First-principles data

YGeSbTe4 (space group Cm) / HSE06 / computed bandgap 0.9 eV
Li3AgH4 (space group Pmn21, No. 31) / HSE06+D3 / computed bandgap 3.4 eV